Simulation summary

Within the free ion's multiplets, tetragonal CeCuAs₂ [P4/nmm] is found to have a theoretical free-ion effective moment per f ion at 300 K of 2.6 Bohr magnetons.